DFT results

DFT (LDA) predicts that niobium nitride (I41md) has a calculated band gap of 0.27 eV. Measurements on NbN (phase not stated) find a band gap of 0 eV (a metal, no gap).
DFT-PBEsol predicts that the NbSiC2 (11-20) surface (R3m) (film thickness 4.8 Å) has a density of states within about 0.2 eV of the Fermi level of 0.264 states/eV per atom.
DFT (LDA) predicts that a film with its surfaces parallel to the (100) planes of vanadium dioxide (around 9 Å in thickness) has a work function of 6.08 eV.
revPBE gives a Sr_Ba center (site 2 of 2) in Ba3Zr2HfO9 (P-3m1) (1 out of 6) (remark: doubtful: it includes the strain energy of another functional's geometry) a substitution energy of 0.19 eV.
DFT-r2SCAN gives the half-Heusler ScAuSn (110) surface (F-43m) (film thickness 20.7 Å) a work function of 4.08 eV.
PET-OMat-S (machine-learned potential) predicts that ordered W0.5Mo0.5Te2 (Pmma) (remark: doubtful: it includes the strain energy of another functional's geometry) has an energy of formation of -0.17 eV/atom.
DFT-PBE gives the (010) surface of Ni2GeSi (P21/m) (6.9 Å film) a surface energy of 1.57 J/m2.
DFT-PBEsol predicts that the double perovskite Cs2AgInF6 (110) surface (Fm-3m) (film thickness 12.7 Å) has a calculated smallest direct gap of 2.090 eV.
DFT-PBE gives a neutral V_Ge center in germanium (32-atom host supercell, chemical potentials taken from the elemental phases) (remark: doubtful) a defect formation energy of 2.60 eV. Experiment gives Ge (diamond cubic, Fd-3m) a vacancy formation energy of 2 eV (approximate, charged vacancies, quenching).
DFT-PBEsol predicts that the K4PtNiH4 (110) surface (P4/mmm) (film thickness 5.7 Å) has an electron affinity of 1.84 eV.
HSE06@PBE predicts that a (010) film of InI (about 12 Å thick, with Tl for the outermost In) has a calculated smallest direct gap of 1.974 eV.
DFT-PBEsol predicts that silicon carbide (R-3m) has a calculated band gap of 0.21 eV. In the lab, SiC (3C) shows a band gap of 2.3 eV (indirect; same value listed for 0 K and room temperature).
DFT-PBE gives Zn substituting for Ga (site 4 of 4) in InGa4AlSb6 (P3m1) (1 in 12) a calculated gap between filled and empty levels of 0.000 eV.
PET-OMat-S+D3(BJ) (machine-learned potential) gives Cd substituting for Sb (next to 2 Se and 4 Te) in BiSb3Se3Te3 (P1) (1 in 9) a substitution energy of -0.31 eV.
DFT-r2SCAN gives GeHf4SnN8 (Pm) (remark: doubtful) a mean electron mass of 0.43 m_e.
DFT-PBEsol predicts that the ordered In0.25Ga0.75As0.75Sb0.25 (010) surface (Cm) (film thickness 6.2 Å) has an electron affinity of 4.76 eV.